Simulation summary

## Mg2Ge2AsP3 (C2)
HSE06 results
remark: doubtful: it includes the strain energy of another functional's geometry
E_mix (ref. MgGeP2 and MgGeAs2, both I-42d): 2.575 meV per atom